Calculated properties

According to r²SCAN, Be replacing Ti at the I2 fault, (0001) plane, in Ti (space group P6₃/mmc) (remark: this method probably overstates the magnetism) has a distance from Be to its nearest atom (on the site nearest the fault plane) of 2.817 Å, a distance from Be to its nearest atom (far from the fault) of 2.784 Å and a relaxation volume (far from the fault) of -8.4 Å³.